Crystal, Symmetry, Case, Functional, Remark, Result
[In(C2H4NO2)(H2O)4]²⁺(aq), -, "octahedral, singlet, ligand bound by 1 O on N and 1 carbonyl O, protonated at amide N; ligand, in any protonation state: acetohydroxamate", B3LYP-D4/C-PCM with 12 explicit outer waters, -, mean bond length from In to the ligand's carbonyl O 2.189 Å; mean bond length from In to the ligand's O on N 2.193 Å; average In–Ow bond distance 2.196 Å; number of H-bonds donated by the solute to the outer waters 9; number of hydrogen bonds accepted from outer-sphere water molecules 2
amorphous In-Ga-Zn-O (In:Ga:Zn = 1:3:6), -, "Ga atom (bonded to 4 O; 3.98 Å from the defect) at an O vacancy holding one H (charge +1; as H on metal; the missing O was bonded to 1 Ga and 3 Zn; nearest metals Zn at 1.7 Å, Zn at 1.9 Å, Zn at 2.2 Å, Ga at 2.9 Å and Zn at 2.9 Å)", DFT-r2SCAN, "not checked against measurements; a learned potential made the glass; without the cell's charged background, about 0.2 eV higher per unit of positive charge; with the core hole its sign may differ", initial-state ΔBE(Ga 1s) vs. the Ga mean in the defect-free film -0.05 eV; initial-state Ga 1s core-level shift (CLS) from the same atom's binding energy in the pristine structure -0.04 eV
IrH(CO)3⁺ → Ir(CO)3⁺ + H (gas phase), -, -, ωB97M-V//ωB97X-D3(BJ), not checked against measurements, ΔE_diss(0 K) 2.60 eV
missing O atom near the interface of amorphous HfO2 with amorphous InGaZnO4, -, "at a depth of 4.1 Å in amorphous InGaZnO4 from interface 2, with 1 Ga and 3 In nearest neighbors", DFT-HSE06, one site in one model; a metastable level; the glass itself may hold the carrier; this method missed its lab check, defect level (+1/0) above EV of a-InGaZnO4 2.53 eV; conduction band minimum of amorphous InGaZnO4 minus the (+1/0) charge transition level 0.10 eV; defect level (+1/0) above EV of a-HfO2 1.98 eV; conduction band minimum of amorphous HfO2 minus the (+1/0) charge transition level 3.57 eV
the gas-phase dissociative ionization e⁻ + SbMe2(NCO) → SbMe2⁺ + NCO + 2 e⁻, -, -, ωB97M-V//ωB97X-D3(BJ), not checked against measurements, thermochemical threshold at 0 K 10.96 eV
amorphous-phase InGaZnO4, -, "O atom (bonded to 3 In and 1 Ga; 3.10 Å from the defect) at interstitial H (charge -1; as H on metal; nearest metals Ga at 1.8 Å, In at 2.0 Å, Ga at 2.9 Å, In at 2.9 Å and In at 3.0 Å)", LAK on r²SCAN geometries, such values missed their lab check; a learned potential made the glass; usually not the lowest form at this charge, ¹⁷O quadrupolar coupling constant C_Q -1.67 MHz
reaction Rh(C2H4)2(Cp)* → Rh(cyclo[CCHCHCHCH])(C2H4)2* + H* on Rh(111) precovered with 5.7 NH per nm², -, surface cell area 1.57 nm², harmonic transition-state theory on optB88-vdW//rev-vdW-DF2, "the same calculation in rev-vdW-DF2 missed its lab check on clean surfaces' barriers; any barrier to entering the layer is left out; may be too fast, as any rise to the separated fragments isn't counted", "log10 of the reactive sticking coefficient at 300 °C, neglecting site blocking by the layer -3.4"
pristine W(110), -, "ordered monolayer of the phosphonic acid C10H6F17O3P (R-PO(OH)2 → RPO3H* + ½ H2, R = 1H,1H,2H,2H-perfluorodecyl), coverage 2.36 molecules nm⁻², 1 per surface cell", r²SCAN+rVV10 on rev-vdW-DF2 geometries, not checked against measurements, "ΔE_rxn per molecule (vs uncoated surface + gas, negative if favourable) -3.42 eV; work function of the surface without the monolayer 5.01 eV"
dissociative attachment process e + CFCl → F⁻ + CCl in the gas phase, -, -, r²SCAN-D4//ωB97X-D3(BJ), not checked against measurements, thermochemical threshold at 0 K 1.65 eV
"GaMe3 adsorbed on chlorinated rutile TiO2(110), with 2.6 terminal Cl and 2.6 bridging Cl per nm²", -, "adsorbed as the whole molecule, 0.87 per square nanometre", rev-vdW-DF2//r²SCAN+rVV10, "not checked against measurements; depends on the slab's thickness; at best metastable, as a reacted form is lower in r2SCAN+rVV10", adsorbate binding energy Eb (more negative = stronger binding) -0.71 eV
the reaction CH3C(C)CH* → CH3C(C)C* + H* on Ir(111), -, -, optB88-vdW//rev-vdW-DF2, not checked against measurements, "surface reaction energy ΔE, each adsorbate in its own cell 0.40 eV"
bare C54-TiSi2(001), -, "inhibitor layer of butanethiol (bound by BuSH → C4H9S* + H*), 1.57 nm² cell", rev-vdW-DF2//r²SCAN+rVV10, r2SCAN+rVV10 missed its lab check on layers' densities and losses; the slab has a lower form, "θ_sat, until sites run out or further molecules gain over 1.4 eV less than the first 5.1 molecules per nm²"
amorphous In-Ga-Zn oxide (In:Ga:Zn = 2:2:1), -, "Ga atom (bonded to 5 O; 2.52 Å from the defect) at interstitial H (charge -1; as a hydroxyl; nearest metals Ga at 2.3 Å, In at 2.4 Å, In at 2.4 Å, Zn at 2.5 Å and Ga at 2.5 Å)", LAK on r²SCAN geometries, "such values missed their lab check; a learned potential made the glass; it may ionize in a larger cell; metals trap two of the electrons, and in HSE06 such forms are almost never as stable as charge +1", ⁷¹Ga quadrupole coupling C_Q (eQV_zz/h) 7.6 MHz
"yttrium-doped ZrO2 in the polar Pca2_1 phase, Y on 6.25% of cation sites with compensating V_O on 1.56% of O sites", -, "uniform switching through the tetragonal structure, (111) film, ε_biax = -1%, one quasirandom Zr30Y2O63 cell", DFT (LDA), the same calculation in r2SCAN+rVV10 missed its lab check; real films switch at far lower fields, "intrinsic switching field from the maximum slope of the energy path, forward 9.2 MV/cm; intrinsic coercive field for backward switching, from the steepest slope of the energy path 7.8 MV/cm"
SiI2N(CH3)2 adsorbed on Si-terminated tetragonal WSi2(112), -, -, rev-vdW-DF2, this method missed its lab check, "E_f vs. CH4(g), NH3(g), SiH4(g), HI(g) and H2(g) -2.00 eV"
α-quartz SiO2, P3221, "C on Si's site next to interstitial O, charge +1, C1 symmetry, atom: the defect's C, with 3 O as neighbours", DFT-r2SCAN, -, Einstein wavenumber ν̃_E in the stiffest direction with the remaining atoms held fixed 1308 cm⁻¹; Einstein wavenumber along the intermediate principal axis (all other atoms fixed) 1274 cm⁻¹; Einstein wavenumber along the softest principal axis (all other atoms fixed) 663 cm⁻¹